First-principles data

r2SCAN+rVV10 predicts that a pristine free-standing h-BN monolayer with one Br atom on its surface (remark: r2SCAN+rVV10 missed the one such barrier measured; bonds of the sheet break open) has a transition-state energy for permeation relative to the free atom of 10.07 eV and an energy relative to ½ Br2 (at the transition state for passing through) of 11.22 eV.
RPBE on r2SCAN+rVV10 geometries predicts that one Cr atom on free-standing monolayer 1H-MoS2 with O substituting both S atoms of one column (remark: the same calculation in r2SCAN+rVV10 missed its lab check; the path crosses beside the opening) has a transition-state energy for penetration relative to the free atom of 1.54 eV and a saddle-point energy for permeation through the sheet, relative to an adatom on the pristine sheet of 2.37 eV.
rev-vdW-DF2 on r2SCAN+rVV10 geometries gives one Ru atom on free-standing monolayer 1T-PtSe2 with one Pt vacancy (remark: the same calculation in r2SCAN+rVV10 missed its lab check) a transition-state energy for penetration relative to the free atom of -3.00 eV and a saddle-point energy for permeation through the sheet, relative to an adatom on the pristine sheet of 0.52 eV.
rev-vdW-DF2 on r2SCAN+rVV10 geometries predicts that Sn adatom on a free-standing 1T-ZrS2 monolayer with a nearest-neighbour S divacancy across the layer, one vacancy in the top and one in the bottom face (remark: the same calculation in r2SCAN+rVV10 missed its lab check; may not be converged; the empty opening is metastable) has a transition-state energy for penetration relative to the free atom of -2.22 eV and a saddle-point energy for permeation through the sheet, relative to an adatom on the pristine sheet of 0.45 eV.
rev-vdW-DF2 on r2SCAN+rVV10 geometries predicts that single Mo atom on freestanding 1T-SnS2 monolayer with one S vacancy in the top S layer (remark: the same calculation in r2SCAN+rVV10 missed its lab check; may not be converged; the highest hop lies on one face, not in the crossing) has a transition-state energy for penetration relative to the free atom of -3.79 eV and a saddle-point energy for permeation through the sheet, relative to an adatom on the pristine sheet of 0.95 eV.
RPBE on r2SCAN+rVV10 geometries gives single K atom on freestanding 1T-HfS2 monolayer with one S vacancy in the top S layer (remark: the same calculation in r2SCAN+rVV10 missed its lab check) a transition-state energy for penetration relative to the free atom of 2.44 eV and a saddle-point energy for permeation through the sheet, relative to an adatom on the pristine sheet of 4.78 eV.
r2SCAN+rVV10 predicts that one Ta atom on free-standing monolayer h-BN with a six-atom hole (one ring) whose 6 rim atoms each carry one H (remark: this method missed its lab check) has a transition-state energy for penetration relative to the free atom of -1.35 eV, an ETS for penetration vs. bulk Ta of 6.96 eV and a saddle-point energy for permeation through the sheet, relative to an adatom on the pristine sheet of -0.54 eV.
r2SCAN+rVV10 predicts that Hf adatom on a free-standing 1T-ZrS2 monolayer with a nearest-neighbour S divacancy across the layer, one vacancy in the top and one in the bottom face (remark: this method missed its lab check; includes a lasting relaxation of the sheet; the empty opening is metastable) has a transition-state energy for penetration relative to the free atom of -4.15 eV, an ETS for penetration vs. bulk Hf of 2.54 eV and a saddle-point energy for permeation through the sheet, relative to an adatom on the pristine sheet of 1.37 eV.
r2SCAN+rVV10 gives one Ta atom on suspended single-layer 1H-WS2 with one O substituting for S on the upper side (remark: this method missed its lab check) a transition-state energy for penetration relative to the free atom of -0.59 eV, an ETS for penetration vs. bulk Ta of 7.72 eV and a saddle-point energy for permeation through the sheet, relative to an adatom on the pristine sheet of 1.77 eV.
rev-vdW-DF2 on r2SCAN+rVV10 geometries gives single W atom on freestanding pristine monolayer 1H-MoSe2 (remark: the same calculation in r2SCAN+rVV10 missed its lab check; the top is a crossing of two electronic states) a transition-state energy for penetration relative to the free atom of -1.68 eV.
RPBE-D3(0) on r2SCAN+rVV10 geometries predicts that the system of one F atom and an unsupported graphene layer with one vacant C site (remark: r2SCAN+rVV10 missed the one such barrier measured; partly strain, at r2SCAN+rVV10's lattice constant) has a transition-state energy for permeation relative to the free atom of -1.31 eV and an energy relative to ½ F2 (at the transition state for passing through) of -0.33 eV.
rev-vdW-DF2 on r2SCAN+rVV10 geometries gives Ir adatom on freestanding h-BN (monolayer) with a four-atom pore, made by removing one N and its three neighbours, with each of the 6 rim atoms capped by a single H (remark: the same calculation in r2SCAN+rVV10 missed its lab check) a transition-state energy for penetration relative to the free atom of -0.74 eV and a saddle-point energy for permeation through the sheet, relative to an adatom on the pristine sheet of 0.25 eV.
r2SCAN+rVV10 predicts that single Y atom on freestanding GaS monolayer with one S vacancy in the top S layer (remark: this method missed its lab check; may not be converged; the highest hop lies on one face, not in the crossing) has a transition-state energy for penetration relative to the free atom of -2.84 eV, an ETS for penetration vs. bulk Y of 1.49 eV and a saddle-point energy for permeation through the sheet, relative to an adatom on the pristine sheet of -1.14 eV.
rev-vdW-DF2 on r2SCAN+rVV10 geometries gives one Mo atom on free-standing monolayer h-BN with a 21.8° tilt boundary of pentagons and heptagons, with N-N bonds (remark: the same calculation in r2SCAN+rVV10 missed its lab check; the highest hop lies on one face, not in the crossing) a transition-state energy for penetration relative to the free atom of 0.39 eV and a saddle-point energy for permeation through the sheet, relative to an adatom on the pristine sheet of 0.65 eV.
RPBE on r2SCAN+rVV10 geometries predicts that one Ti atom on a free-standing 1H-MoTe2 sheet with an isolated Mo vacancy (remark: the same calculation in r2SCAN+rVV10 missed its lab check; the top is a crossing of two electronic states) has a transition-state energy for penetration relative to the free atom of -3.61 eV and a saddle-point energy for permeation through the sheet, relative to an adatom on the pristine sheet of -2.17 eV.
r2SCAN+rVV10 predicts that one Mg atom on substrate-free graphene with a V6 hole (one C6 ring removed) and one F attached to each of its 6 rim atoms (remark: this method missed its lab check) has a transition-state energy for penetration relative to the free atom of -0.06 eV, an ETS for penetration vs. bulk Mg of 1.75 eV and a saddle-point energy for permeation through the sheet, relative to an adatom on the pristine sheet of 0.08 eV.